| crystal | case | theory | remark | excess stress per surface in the direction of the 5.25 Å cell edge (positive values tensile) [N/m] | excess in-plane normal force per unit width per face perpendicular to the 5.25 Å cell edge (positive in tension) [N/m] | absolute excess shear stress per surface along the 5.25 Å lattice vector [N/m] |
|---|---|---|---|---|---|---|
| free-standing (011) slab of polar orthorhombic (Pca21) Hf0.5Zr0.5O2 with 8 cation layers | polar along c, Hf and Zr ordered in alternate layers, after adsorption of 1 HF on each face of the 37 Å² cell | r2SCAN+rVV10 | not checked against measurements; includes the effect of the field from its faces' net charge; it may have no barrier to the lower form; only metastable | -1.22 | 0.46 | 0.32 |